{"formula": "diamond-cubic Ge", "sg": "Fd-3m", "case": "Au migration by the interstitial mechanism, path: the lowest for long-range travel, charge +1", "xc": "DFT-r2SCAN", "remark": "an unconfirmed saddle", "migration energy barrier [eV]": 0.27}
{"formula": "Ir(331) surface", "sg": "Fm-3m, cubic", "case": "miscut from (111), without reconstruction", "observed": "Ir (phase not stated): work function = 5.4 eV (zero-temperature intercept of linear fit in T)", "xc": "RPBE on rescaled PBEsol geometries", "remark": "not checked against measurements", "work function φ [eV]": 4.9}